DFT results

monoclinic ZrO2 (space group P21/c), Pt on Zr's site, charge -1, spin 1/2, about C1 symmetry / r2SCAN on HSE06 geometries (remark: this charge is never the stable one) / summed spin population Σρ(O) 0.31 electrons / summed spin population Σρ(Pt) 0.64 electrons / summed spin population Σρ(Zr) 0.05 electrons